Simulation summary

1. gas-phase reaction BH2(SiMe3) → BH + SiHMe3: CCSD(T)//PBE0-D3(BJ) (remark: not checked against measurements) reaction enthalpy at 298 K 297.5 kJ/mol
2. gas-phase oxidative addition Rh(acac)(cod) + HCl → RhH(acac)(cod)Cl, acac: acetylacetonate, cod: 1,5-cyclooctadiene: ωB97M-V//ωB97X-D3(BJ) (remark: this method missed its lab check on transition metals' reaction enthalpies; a species has a lower, rearranged form) reaction enthalpy at 298 K 1.0 kJ/mol, Gibbs energy of reaction at 100 °C and 1 bar 56.8 kJ/mol, Gibbs energy of reaction at 200 °C and 1 bar 72.0 kJ/mol, Gibbs energy of reaction at 300 °C and 1 bar 87.1 kJ/mol, Gibbs energy of reaction at 400 °C and 1 bar 102.1 kJ/mol